DFT results

GeAs₂STe₃ (space group #44), at 3 GPa by PBE -> volume per atom 25.9 Å³ per atom
SnS₂, free-standing 2D crystal, +3% in-plane biaxial strain by r²SCAN -> lowest zone-center optical phonon frequency (negative if imaginary) 194.1 cm^-1
InGa₃S₄ (space group #156), -3% uniaxial deformation along [11̄00] by LDA -> volume per atom 21.2 Å³ per atom
BaSrTi₂O₆ (space group #6), +1.5% uniaxial deformation along [010] by rigid-ion Morse (force field) (remark: doubtful) -> volume per atom 12.5 Å³ per atom